A Zn atom (bonded to 4 O; to 5 O without the defect; 2.80 Å from the defect) at an O vacancy holding one H (charge +1; as H on metal; the missing O was bonded to 1 In, 1 Ga and 2 Zn; nearest metals Ga at 1.9 Å, In at 2.3 Å, Zn at 2.6 Å, Zn at 3.1 Å and In at 3.6 Å) in non-crystalline InGaZnO4 was studied in HSE06 on r2SCAN geometries (remark: such values missed their lab check; a learned potential made the glass; includes a lasting rearrangement of the glass), where its QCC C_Q for Zn-67 equals 29.9 MHz.
The reaction Ru(PhEt)(Et-chd) → Ru(PhEt)* + Et-chd (Ru(PhEt)(Et-chd) = (1-ethyl-1,4-cyclohexadiene)(ethylbenzene)ruthenium) at a full inhibitor layer of (dimethylamino)trimethylsilane (bound by SiMe3(NMe2) + H* → SiC3H9* + C2H7N; 2.8 per nm²) on amorphous SiO2 with 4.1 OH per nm² (1.45 nm² cell, gas at 10 Pa) was studied in transition-state theory on optB88-vdW//r2SCAN+rVV10 (remark: not checked against measurements; a higher saddle may lie on the way; crowded by its periodic images; from a constrained structure, not a true saddle; one patch of a glass that a learned potential made; the constraint may raise the top; the slab has a lower form; the top is only rough; with estimated vibrations), where its Arrhenius activation energy of the reaction from the adsorbed state at 250 °C equals 3.97 eV and its decadic logarithm of the rate coefficient in s⁻¹ for reaction out of the adsorbed state at 250 °C equals -25.1.